a-InGaZnO4 (6.9 OH/nm²), N atom (in C10H31N5Ta; bonded to H, 2 C and Ta; donating an H bond to O) of reacted Ta(NMe2)5 (turned into C10H31N5Ta (with H from the slab, on Ga and O)), coverage 0.86 per nm²
functional: PBEsol ΔSCF on r2SCAN+rVV10 geometries
remark: its lab check passed, but had no case like this; one small patch, and a learned potential made the glass; the surface is metastable, as it has a lower form; other products may be lower
core-level N 1s binding energy (from the vacuum level of the adsorbate-free surface, calibrated to one measured line): 403.90 eV

bare cubic TaN(100), distorted, N atom (bonded to H and 2 Si, and to Ta of the surface) of intact adsorbed SiMe3(NHSiMe3), coverage 0.65 per nm²
functional: r2SCAN ΔSCF on r2SCAN+rVV10 geometries
remark: its lab check passed, but had no case like this; the thin slab distorts; the surface is metastable, as it has a lower form; the slab is probably too thin, so it may be 0.4 eV off; at best metastable, as a reacted form is lower; the hole is probably overscreened in this small cell
core-level N 1s binding energy (from the Fermi level, calibrated to one measured line): 399.79 eV
core-level N 1s binding-energy shift (relative to the substrate's own line): 1.37 eV
final-state (screening) part of the N 1s shift (relative to the substrate's own line): 1.44 eV

bare NiSi (010) substrate (Pnma axes, b < a, c), N atom (bonded to H, C and N, and to Ni of the surface) of intact adsorbed benzotriazole, coverage 0.89 per nm²
functional: r2SCAN ΔSCF on r2SCAN+rVV10 geometries
remark: its lab check passed, but had no case like this; the thin slab distorts; the surface is metastable, as it has a lower form
core-level N 1s binding energy (from the Fermi level, calibrated to one measured line): 400.40 eV

clean TiN(100) surface, surface N atom (bonded to 5 Ti, and to Si of the adsorbate; 0.3 Å above the adsorbate-free surface's top heavy atom) beside the adsorbed product of the step SiMe3(NMe2) → SiMe3* + NMe2*, coverage 0.86 per nm²
functional: r2SCAN ΔSCF on r2SCAN+rVV10 geometries
remark: its lab check passed, but had no case like this; the product may have lower forms
core-level N 1s binding energy (from the Fermi level, calibrated to one measured line): 397.61 eV
core-level N 1s binding-energy shift (relative to the substrate's own line): 0.39 eV
initial-state part of the N 1s shift (relative to the substrate's own line): 0.08 eV
final-state (screening) part of the N 1s shift (relative to the substrate's own line): 0.31 eV

a-SiO2 (4.1 OH/nm²), N atom (in C4H12N2Sn; bonded to 2 C and Sn; accepting an H bond from O) of the adsorbed product of the step O-H* + O-Sn(NMe2)3* → (O)2Sn(NMe2)2* + HNMe2 (earlier: Sn(NMe2)4 binds at O-H and loses NMe2 as HNMe2), coverage 0.69 per nm²
functional: HSE06 ΔSCF on r2SCAN+rVV10 geometries
remark: its lab check passed, but had no case like this; one small patch, and a learned potential made the glass; the surface is metastable, as it has a lower form; the product may have lower forms
core-level N 1s binding energy (from the vacuum level of the adsorbate-free surface, calibrated to one measured line): 405.00 eV

Mo(110) slab with a p(2×1) array of O adatoms in threefold-coordinated hollows (½ monolayer), N atom (bonded to 2 H, and to 2 Mo of the surface) of intact adsorbed NH2, coverage 0.89 per nm²
functional: PBEsol ΔSCF on r2SCAN+rVV10 geometries
core-level N 1s binding energy (from the Fermi level, calibrated to one measured line): 398.16 eV

bare W(110), N atom (bonded to 2 C, and to W of the surface) of intact adsorbed 1,2,4-triazole, coverage 0.88 per nm²
functional: PBEsol ΔSCF on r2SCAN+rVV10 geometries
remark: its lab check passed, but had no case like this
core-level N 1s binding energy (from the Fermi level, calibrated to one measured line): 398.36 eV

a-HfO2 between two TiN(001) contacts (5.2 extra O/nm²), N atom (bonded to 6 Ti at 2.10 to 2.12 Å; 4.3 Å into the electrode from the electrode's outer plane) in a stack
functional: r2SCAN ΔSCF
remark: atoms' shifts narrowly missed their lab check; one small model of the interface; the stack has a lower, rebuilt form
core-level N 1s binding energy (from the Fermi level, calibrated to one measured line): 397.28 eV
core-level N 1s binding-energy shift (relative to the mean line inside the electrode): -0.01 eV

hydroxyl-covered monoclinic HfO2(-111) with OH densities of 2.3 nm⁻² (terminal) and 2.3 nm⁻² (bridging), N atom (in C8H25N4Sn; bonded to H, 2 C and Sn; donating an H bond to O) of reacted Sn(NMe2)4 (turned into C8H25N4Sn (with H from the slab, on Hf and O)), coverage 0.76 per nm²
functional: HSE06 ΔSCF on r2SCAN+rVV10 geometries
remark: its lab check passed, but had no case like this; other products may be lower
core-level N 1s binding energy (from the vacuum level of the adsorbate-free surface, calibrated to one measured line): 404.87 eV

β-Si3N4(0001) with 6.0 NH2 and 6.0 NH per nm², surface N atom (bonded to 2 H and Si, and to Ru of the adsorbate; donating an H bond to N; 0.1 Å above the adsorbate-free surface's top heavy atom) beside the adsorbed product of the step Ru(chd)(CO)3 → Ru(chd)(CO)2* + CO (chd = 1,3-cyclohexadiene), coverage 0.67 per nm²
functional: PBEsol ΔSCF on r2SCAN+rVV10 geometries
remark: its lab check passed, but had no case like this; the product may have lower forms
core-level N 1s binding energy (from the vacuum level of the adsorbate-free surface, calibrated to one measured line): 402.53 eV
core-level N 1s binding-energy shift (relative to the substrate's own line): 1.98 eV

Ir(111), with a quarter layer of O in fcc hollows (2×2), N atom (in C6H19N3Si; bonded to H, 2 C and Si) of reacted SiH(NMe2)3 (rearranged), coverage 0.98 per nm²
functional: PBEsol ΔSCF on r2SCAN+rVV10 geometries
remark: its lab check passed, but had no case like this; other products may be lower; the hole is probably overscreened in this small cell
core-level N 1s binding energy (from the Fermi level, calibrated to one measured line): 400.83 eV

bare Ru(0001) slab, N atom (bonded to 2 H and N, and to Ru of the surface; one of 2 alike) of intact adsorbed N2H4, coverage 0.99 per nm²
functional: RPBE ΔSCF on r2SCAN+rVV10 geometries
core-level N 1s binding energy (from the Fermi level, calibrated to one measured line): 400.97 eV

clean RuAl(110) surface, N atom (in C8H24N4Ta; bonded to 2 C and Ta; N-C 1.45 Å, N-Ta 2.04 Å) of reacted Ta(NMe2)5 (split into C8H24N4Ta (on Al and Ru), C2H5N (on Al and Ru) and H (on Ru)), coverage 1.00 per nm²
functional: RPBE ΔSCF on r2SCAN+rVV10 geometries
remark: its lab check passed, but had no case like this; other products may be lower; the hole is probably overscreened in this small cell; a charge-transfer final state, so the main line may lie higher
core-level N 1s binding energy (from the Fermi level, calibrated to one measured line): 398.30 eV

CoSi2(111) (bare, Si-Co-Si termination), N atom (bonded to 2 H and N) of intact adsorbed N2H4, coverage 0.91 per nm²
functional: RPBE ΔSCF on r2SCAN+rVV10 geometries
remark: its lab check passed, but had no case like this
core-level N 1s binding energy (from the Fermi level, calibrated to one measured line): 399.83 eV

TiN(111)/orthorhombic Hf0.5Zr0.5O2/TiN(111) stack with 5.6 additional O atoms per nm², N atom (bonded to 6 Ti at 2.06 to 2.16 Å; 1.0 Å into the electrode from the electrode's outer plane that the polarization points towards) in a stack
functional: LAK ΔSCF on r2SCAN geometries
remark: atoms' shifts narrowly missed their lab check; one small model of the interface; the oxide has a head-to-head domain wall
core-level N 1s binding energy (from the Fermi level, calibrated to one measured line): 397.57 eV
core-level N 1s binding-energy shift (relative to the mean line inside the electrode): 0.67 eV

gaseous tert-butylhydrazine (tBuNHNH2), N atom (bonded to 2 H and N), isolated molecule
functional: HSE06 ΔSCF on r2SCAN+rVV10 geometries
core-level N 1s binding energy (from the vacuum level, calibrated to one measured line): 405.47 eV
core-level N 1s binding-energy shift (relative to N bonded to 3 H in gaseous NH3): -0.05 eV

clean AlN(10-10) surface, N atom (bonded to 2 C and Si, and to Al of the surface; one of 2 alike) of intact adsorbed SiH(NMe2)3, coverage 1.08 per nm²
functional: r2SCAN ΔSCF on r2SCAN+rVV10 geometries
remark: its lab check passed, but had no case like this; at best metastable, as a reacted form is lower
core-level N 1s binding energy (from the vacuum level of the adsorbate-free surface, calibrated to one measured line): 405.46 eV
core-level N 1s binding-energy shift (relative to the substrate's own line): 4.35 eV
initial-state part of the N 1s shift (relative to the substrate's own line): 3.76 eV
final-state (screening) part of the N 1s shift (relative to the substrate's own line): 0.59 eV

non-crystalline Al2O3 layer over a non-crystalline In3GaZn2O8 underlayer, added N atom (bonded to 4 Al at 1.80 to 1.99 Å; 5.3 Å into the amorphous Al2O3 from the interface) at an O vacancy with added N (charge -1; 5.3 Å into the amorphous Al2O3 from the interface) in a stack
functional: PBEsol ΔSCF on HSE06 geometries
remark: atoms' shifts narrowly missed their lab check; one small model of the interface
core-level N 1s binding energy (from the valence band maximum of amorphous In3GaZn2O8, calibrated to one measured line): 394.06 eV

a-Al2O3 (7.2 OH/nm²), N atom (bonded to 2 C and Al, and to Al of the surface) of intact adsorbed Al(NMe2)3, coverage 0.90 per nm²
functional: PBEsol ΔSCF on r2SCAN+rVV10 geometries
remark: its lab check passed, but had no case like this; one small patch, and a learned potential made the glass; the surface is metastable, as it has a lower form; at best metastable, as a reacted form is lower; a bond of the surface opens
core-level N 1s binding energy (from the vacuum level of the adsorbate-free surface, calibrated to one measured line): 403.94 eV

a-HfO2 between two TaN(001) contacts (4.8 extra O/nm²), mean line of the regular N atoms inside the electrode in a stack
functional: r2SCAN ΔSCF
remark: one small model of the interface; the stack has a lower, rebuilt form
core-level N 1s binding energy (from the Fermi level, calibrated to one measured line): 398.02 eV

gaseous 1,3-dimethylimidazol-2-ylidene (IMe), N atom (bonded to 3 C; one of 2 alike), isolated molecule
functional: PBEsol ΔSCF on r2SCAN+rVV10 geometries
core-level N 1s binding energy (from the vacuum level, calibrated to one measured line): 405.96 eV
core-level N 1s binding-energy shift (relative to N bonded to 3 H in gaseous NH3): 0.44 eV

bare Si(100) slab with p(2×2) dimer buckling, N atom (bonded to 2 C and Ta, and to Si of the surface; N-C 1.48 Å, N-Ta 2.47 Å, N-surface Si 1.89 Å) of intact adsorbed Ta(NMe2)5, coverage 0.85 per nm²
functional: HSE06 ΔSCF on r2SCAN+rVV10 geometries
remark: its lab check passed, but had no case like this; partly dissociated, with a bond stretched by over 18%; at best metastable, as a reacted form is lower
core-level N 1s binding energy (from the vacuum level of the adsorbate-free surface, calibrated to one measured line): 404.80 eV

gaseous bis(N,N'-diisopropylacetamidinato)magnesium (Mg(iPr-amd)2), N atom (bonded to 2 C and Mg; one of 4 alike), isolated molecule
functional: r2SCAN ΔSCF on r2SCAN+rVV10 geometries
remark: its lab check passed, but lacked some of these elements
core-level N 1s binding energy (from the vacuum level, calibrated to one measured line): 402.61 eV
core-level N 1s binding-energy shift (relative to N bonded to 3 H in gaseous NH3): -2.91 eV
initial-state part of the N 1s shift (relative to N bonded to 3 H in gaseous NH3): -0.68 eV
final-state (screening) part of the N 1s shift (relative to N bonded to 3 H in gaseous NH3): -2.23 eV

gaseous N,N'-diisopropylformamidine (HiPr-fmd), N atom (bonded to 2 C), isolated molecule
functional: r2SCAN ΔSCF on r2SCAN+rVV10 geometries
core-level N 1s binding energy (from the vacuum level, calibrated to one measured line): 403.06 eV
core-level N 1s binding-energy shift (relative to N bonded to 3 H in gaseous NH3): -2.46 eV
initial-state part of the N 1s shift (relative to N bonded to 3 H in gaseous NH3): -0.53 eV
final-state (screening) part of the N 1s shift (relative to N bonded to 3 H in gaseous NH3): -1.93 eV